Al(111) slab, initially bare, with S surface coverage of 3.6 atoms per square nanometre, reaction H2S(g) → S(surface) + H2(g), 0.83 nm² surface cell / RPBE//r2SCAN+rVV10 (remark: r2SCAN+rVV10 missed its lab check) / mean reaction energy (from zero up to this coverage): -1.43 eV
tetragonal (P42/nmc) HfO2 with Ti on 9.38% of the cation sites, stress-free, one quasi-random Hf29Ti3O64 cell / PBEsol (remark: not checked against measurements; the tetragonal cell is distorted, and is tetragonal only on average) / shortest edge of the pseudocubic cell: 5.028 Å / middle edge of the pseudocubic cell: 5.048 Å / longest edge of the pseudocubic cell: 5.189 Å
low-density a-InGaZnO4 model with ρ = 4.75 g·cm⁻³, Zn atom (neighbours O at 1.84, 1.90 and 1.95 Å; nearest metal In at 2.89 Å; 2.28 Å from the defect) at an O vacancy (charge +2; the missing O was bonded to 1 In, 1 Ga and 1 Zn; nearest metals Zn at 2.3 Å, In at 3.3 Å, Ga at 3.3 Å and In at 3.6 Å) / r2SCAN (remark: such values missed their lab check; a learned potential made the glass) / quadrupole coupling C_Q of ⁶⁷Zn: 52.4 MHz / field-gradient asymmetry η: 0.44
wz-AlN:Zn,W with 25% Zn and 8.33% W as percentages of all cation sites, zero external stress, random alloy modelled by one Al32Zn12W4N48 SQS, no domain walls / r2SCAN+rVV10 (remark: the gap is narrow, which makes responses unsure) / clamped-ion piezoelectric constant e33: -0.65 C/m² / internal-strain part of the piezoelectric constant e33: 1.99 C/m² / clamped-ion elastic constant C33: 446 GPa
m-ZrO2 (100) slab in vacuum (P21/c, 6 cation layers), εxx = εyy = +3%, clean slab / HSE06 on r2SCAN+rVV10 geometries (remark: not checked against measurements; the k-mesh can miss a band edge) / electron affinity (from the bulk band edge, mean of both faces): 3.47 eV
reaction Zr(N(CH3)2)4* → Zr(CH3NCH2)(N(CH3)2)3* + H* on Si-terminated ZrSi2(021) (axes c < a < b) / RPBE//rev-vdW-DF2 (remark: this method puts whole depositions too far uphill) / reaction energy (each species adsorbed separately): -0.51 eV
an O vacancy holding one H in amorphous In-Ga oxide (In:Ga = 1:2), mean over 4 sites with 2 In + 1 Ga around the site / HSE06 (remark: a learned potential made the glass; not checked against measurements; the RPA puts such levels lower in energy; some of its traps are shallow in r2SCAN, and may ionise in a larger cell) / transition level below conduction band (+1/-1): -0.37 eV / transition level below conduction band (+1/-1, after any downhill hop at each charge): -0.49 eV
tetragonal (P42/nmc) Hf0.5Zr0.5O2 with Ta on 3.12% of the cation sites and N on 1.56% of the anion sites, stress-free, one quasi-random Zr16Hf15TaO63N cell / HSE06 (remark: not checked against measurements) / shortest edge of the pseudocubic cell: 5.066 Å / middle edge of the pseudocubic cell: 5.067 Å / longest edge of the pseudocubic cell: 5.202 Å
diamond cubic Si (space group Fd-3m), interstitial C, charge -1, spin 1/2, about Cs symmetry, nucleus: Si with 4 Si at 2.37 to 2.44 Å, 3.36 Å from the atom with the most spin / r2SCAN on HSE06 geometries / net spin on the atom (in its Voronoi cell): 0.036 electrons
gas-phase silylation Co(tmeda)Cl2 + SiH4 → Co(tmeda)(SiH3)Cl + HCl, tmeda: tetramethylethylenediamine / ωB97M-V//ωB97X-D3(BJ) / Eckart tunneling factor at the highest transition state (100 °C): 1.4 / Eckart tunneling factor at the highest transition state (200 °C): 1.3 / Eckart tunneling factor at the highest transition state (300 °C): 1.2 / Eckart tunneling factor at the highest transition state (400 °C): 1.1
TiBr2(ads) → TiBr(ads) + Br(ads) on Al-terminated Al3Ti(110) / harmonic transition-state theory on r2SCAN+rVV10//rev-vdW-DF2 (remark: the same calculation in rev-vdW-DF2 missed its lab check on barriers; the program warned about an electronic state) / log10 of the forward rate constant in s⁻¹ (200 °C): 5.3 / log10 of the forward rate constant in s⁻¹ (300 °C): 6.5 / log10 of the forward rate constant in s⁻¹ (400 °C): 7.4 / log10 of the backward rate constant in s⁻¹ (300 °C, per site at unit coverages): 11.2
IrAl (space group Pm-3m), free-standing 1.48 nm thick (110) film, 7 atomic layers / PBEsol on rescaled r2SCAN geometries (remark: not checked against measurements) / excess energy over the bulk crystal (0 K): 0.231 eV/atom / excess energy per nominal surface area (0 K): 2.04 J/m²
dissociation of adsorbed CH3F into adsorbed CH3 and an adsorbed F atom on Al-terminated γ-TiAl(110) / RPBE//rev-vdW-DF2 (remark: not checked against measurements) / reaction energy (each species adsorbed separately): -1.62 eV
FE Hf0.5Zr0.5O2(001) (Pca2_1) between (001)-oriented copper plates with no voltage across them, 8-cation-plane slab with ordered cations, fcc Cu epitaxially strained to the slab, atomically abrupt contacts, no domain walls, zero of polarization at cubic fluorite / r2SCAN+rVV10 (remark: not checked against measurements) / out-of-plane electric field in the film (negative if it opposes the polarization): 0.4 MV/cm
Cl⁻ + SnI⁺ ion-pair channel of gas-phase SnClI under electron impact / CCSD(T)//ωB97X-D3(BJ) (remark: not checked against measurements) / thermochemical threshold energy at 0 K: 7.24 eV
gas-phase reaction P(OMe)3 → PH(OMe)2 + HCHO / ωB97M(2)//PBE0-D3(BJ) (remark: not checked against measurements) / reaction enthalpy at 298 K: 158.3 kJ/mol
clean (110) surface of NiAl, F atom (bonded to W; F-W 1.85 Å) of intact adsorbed WF6, coverage 1.08 × 10¹⁴ cm⁻² / RPBE ΔSCF on r2SCAN+rVV10 geometries (remark: its lab check passed, but had no case like this; partly dissociated, with a bond stretched by over 18%; may be in another magnetic state; at best metastable, as a reacted form is lower) / core-level F 1s binding energy (from the Fermi level, calibrated to one measured line): 684.45 eV
the reaction H2O* → OH* + H* on Si-terminated MnP-type RhSi(011) (axes b < a < c) / harmonic transition-state theory on RPBE//rev-vdW-DF2 / log10 of the forward rate constant in s⁻¹ (200 °C): 9.8 / log10 of the forward rate constant in s⁻¹ (300 °C): 10.3 / log10 of the forward rate constant in s⁻¹ (400 °C): 10.6 / log10 of the backward rate constant in s⁻¹ (300 °C, per site at unit coverages): 1.9 / log10 of the reaction probability per collision from the gas (300 °C): -3.3
dried a-SiO2 with strained, exposed Si sites and 1.4 free OH/nm², HfCl4 adsorbed, 1.45 nm² supercell / r2SCAN+rVV10 (remark: not checked against measurements; one patch of a glass that a learned potential made; the slab has a lower form) / molecular adsorption energy (negative if bound): -1.23 eV
CoSi2 (cobalt disilicide) (space group No. 225), freestanding (111) thin film (t = 1.53 nm), [10-1] transport at 300 K, 15 atomic layers, two Si-terminated surfaces with an as-cut outer Si–Co interlayer distance of 0.77 Å / RPBE on rescaled r2SCAN geometries (remark: not checked against measurements) / ballistic conductance per width: 15.3 G₀/nm / ballistic conductance per cross-sectional area: 0.763 ×10¹⁵ S/m² / ratio to the bulk's ballistic conductance per area: 0.974 / ratio to the bulk's conductivity (at the same constant relaxation time): 0.802
HfO2(-111) (monoclinic, fluorinated, F coverage 18.3 nm⁻²), surface Hf atom (bonded to 4 F and 4 O; 2.2 Å below the adsorbate-free surface's top heavy atom; one of 2 alike) beside intact adsorbed pyridine, coverage 0.76 × 10¹⁴ cm⁻² / PBEsol ΔSCF on r2SCAN+rVV10 geometries (remark: its lab check passed, but had no case like this; the surface is metastable, as it has a lower form; its calibration, in a metal, may not carry over; a bond of the surface opens; less sure for a transition metal in a compound) / core-level Hf 4f7/2 binding energy (from the vacuum level of the adsorbate-free surface, calibrated to one measured line): 24.17 eV
AlN(0001) with 3/4 ML NH2 and 1/4 ML NH3 on the top-layer Al atoms, full inhibitor layer of butylphosphonic acid (bound by BuPO3H2 → PC4H10O3* + H*), surface cell area 1.00 nm², 4.0 molecules nm⁻² / optB88-vdW//r2SCAN+rVV10 (remark: r2SCAN+rVV10 missed its lab check on layers' densities and losses; the polar slab has an unscreened field; this layer may not form) / mean reaction energy per molecule: -1.77 eV / reaction energy of putting back the most weakly held molecule: -2.31 eV
gas-phase reaction GeH2I2 → GeHI2 + H / a collision-limit estimate on ωB97M(2)//PBE0-D3(BJ) (remark: not checked against measurements) / log10 of an upper bound on the high-pressure rate constant in s⁻¹ (200 °C): -18.6 / log10 of an upper bound on the high-pressure rate constant in s⁻¹ (300 °C): -12.4 / log10 of an upper bound on the high-pressure rate constant in s⁻¹ (400 °C): -8.0
a 4-atom Ti cluster on monolayer h-BN, unreacted with the surface / rev-vdW-DF2 (remark: the same calculation in r2SCAN+rVV10 missed its lab check) / energy of the heaped or upright form less the flat-lying form: 0.23 eV
gaseous Zr(NEtMe)3, name: tris(ethylmethylamido)zirconium / ωB97M-V//ωB97X-D3(BJ) (remark: not checked against measurements; more diffuse functions might bind the anion more) / adiabatic electron affinity: 0.10 eV / anion vertical detachment energy: 0.12 eV
4H-silicon carbide (space group No. 186), V_Si-mediated Te_Si diffusion, path: the lowest for long-range travel within one plane, charge +1 / r2SCAN (remark: a rival form or path lies close; the supercell may bias an open shell's anisotropy; not checked against measurements) / lowest principal value of the saddle's elastic dipole less the ground state's orientation average (positive if it expands the crystal): 5.6 eV / middle principal value of the saddle's elastic dipole less the ground state's orientation average (positive if it expands the crystal): 14.3 eV / highest principal value of the saddle's elastic dipole less the ground state's orientation average (positive if it expands the crystal): 29.5 eV
amorphous Ga-Zn-O with Ga:Zn = 1:2, Zn atom (bonded to 4 O at 1.93 to 2.17 Å), defect-free, melt-quenched sample 1 / r2SCAN (remark: such values missed their lab check; a learned potential made the glass) / quadrupole coupling C_Q of ⁶⁷Zn: 35.8 MHz / field-gradient asymmetry η: 0.58
the 180° domain wall on (11-20) in wurtzite GaN, the armchair inversion boundary, at -1% biaxial strain across the polar axis / r2SCAN (remark: not checked against measurements) / wall energy: 398.1 mJ/m² / barrier for the whole wall to move one step: 340.5 mJ/m² / change in polarization across the wall: 275.1 μC/cm²
reaction Ti(N(CH3)2)2CpN* → Ti(N(CH3)2)CpN* + N(CH3)2* on N/Ti-terminated TiN(100) / r2SCAN+rVV10//rev-vdW-DF2 (remark: the same calculation in rev-vdW-DF2 missed its lab check; the saddle has no imaginary mode on a rigid slab; the barrier may be too low, as DFT didn't follow the whole path) / activation barrier from the adsorbed reactant: 0.48 eV
sinoite (disilicon dinitride oxide), As_Si / r2SCAN with HSE06 band edges (remark: this method missed its lab check on levels) / zero phonon line (hole capture at charge -1): 3.54 eV / relaxation energy (hole capture at charge -1): 1.26 eV / mean phonon energy (hole capture at charge -1): 72 meV / lower bound on the Huang Rhys factor (hole capture at charge -1): 17.4 / classical barrier to nonradiative capture (hole capture at charge -1): 1.03 eV / emission width at 300 K (hole capture at charge -1): 0.76 eV
β-Si3N4(0001) (NH2: 6.0 nm⁻², NH: 6.0 nm⁻²), loss peak (mostly the antisymmetric N-H stretch of hydrogen-bonded NH2 bonded to Hf and Si) in the infrared difference spectrum (after less before, reacting groups only, field normal to the surface, 20 cm-1 line width) of the step N-HfCl3* + NH3 → N-HfCl2(NH2)* + HCl (earlier: HfCl4 binds at N-H and loses Cl as HCl), cell area 1.5 nm² / r2SCAN+rVV10 (remark: such values missed their lab check in r2SCAN+rVV10; the product may have lower forms) / harmonic wavenumber: 3472 cm-1
Ba-Cu compound BaCu (space group No. 194), r²SCAN geometry / r2SCAN + SOC + Boltzmann transport with a constant mean free path (remark: not checked against measurements; without dispersion, so weakly bound layers or chains may lie too far apart) / transverse orbital magnetoresistance Δρ/ρ (averaged over three axes, with field times mean free path at 100 T nm): 4.8 % / transverse orbital magnetoresistance Δρ/ρ (averaged over three axes, with field times mean free path at 1000 T nm): 87 % / longitudinal orbital magnetoresistance Δρ/ρ (averaged over three axes, with field times mean free path at 100 T nm): 1.8 % / longitudinal orbital magnetoresistance Δρ/ρ (averaged over three axes, with field times mean free path at 1000 T nm): 24 %